First-principles data

Calculations on Ni₇Fe (C2/m) with EAM (force field) yield a shear modulus (Hill average) of 78.18 GPa and a Young's modulus (Hill average) of 203.4 GPa.

With SevenNet-l3i5 (machine-learned potential), we obtain for MgHg2S3 (P3m1) a shear modulus (Hill average) of 14.88 GPa, a Young's modulus (Hill average) of 40.48 GPa, an elastic constant C11 of 72.91 GPa, an elastic constant C12 of 39.51 GPa, an elastic constant C13 of 33.50 GPa and an elastic constant C33 of 75.22 GPa.

Calculations on CrCeBa₂S₆ (P4/mmm) with PET-OMat-S (machine-learned potential) yield a shear modulus (Hill average) of 22.04 GPa, a Young's modulus (Hill average) of 57.94 GPa, an elastic constant C11 of 97.49 GPa, an elastic constant C12 of 29.04 GPa, an elastic constant C13 of 24.74 GPa and an elastic constant C33 of 117.8 GPa.

Calculations on Al₃Cu₃Co (R3m) with MACE-MPA-0 (machine-learned potential) yield a shear modulus (Hill average) of 43.90 GPa, a Young's modulus (Hill average) of 116.8 GPa, an elastic constant C11 of 168.6 GPa, an elastic constant C12 of 83.20 GPa, an elastic constant C13 of 71.56 GPa and an elastic constant C33 of 251.4 GPa.

With PET-OMat-S+D3(BJ) (machine-learned potential), we obtain for SnOS (P2₁3) a shear modulus (Hill average) of 21.62 GPa, a Young's modulus (Hill average) of 60.67 GPa, an elastic constant C11 of 140.2 GPa, an elastic constant C12 of 86.61 GPa, an elastic constant C44 of 18.72 GPa and a Poisson's ratio (Hill average) of 0.403.

With PET-OMat-S (machine-learned potential), we obtain for fcc Co a shear modulus (Hill average) of 97.52 GPa, a Young's modulus (Hill average) of 245.3 GPa, a highest zone-centre vibration of the computed cell of 239.6 cm⁻¹, a Poisson's ratio (Hill average) of 0.258, a longitudinal speed of sound in a polycrystal of 5.760 km/s and a transverse speed of sound in a polycrystal of 3.291 km/s. In experiments on it, the Young's modulus is 199.7 GPa (β (fcc), 298 K) and the Poisson's ratio is 0.337 (β (fcc), 298 K). In experiments on Co (P63/mmc), the shear modulus is 79 GPa and the transverse speed of sound is 3000 m/s, or 3 km/s. In experiments on Co (hcp, P63/mmc), the longitudinal speed of sound is 5730 m/s, or 5.73 km/s (293 K).

With GFN1-xTB (tight binding), we obtain for ordered In₀.₃₇₅Ga₀.₆₂₅P (P3m1) a shear modulus (Hill average) of 33.73 GPa, a Young's modulus (Hill average) of 87.39 GPa, an elastic constant C11 of 116.5 GPa, an elastic constant C12 of 48.31 GPa, an elastic constant C13 of 40.45 GPa and an elastic constant C33 of 152.3 GPa.

With Stillinger-Weber (force field), we obtain for ordered Cd₀.₅Zn₀.₅S (P3m1) a shear modulus (Hill average) of 38.30 GPa, a Young's modulus (Hill average) of 98.94 GPa, an elastic constant C11 of 138.4 GPa, an elastic constant C12 of 52.41 GPa, an elastic constant C13 of 48.93 GPa and an elastic constant C33 of 135.3 GPa.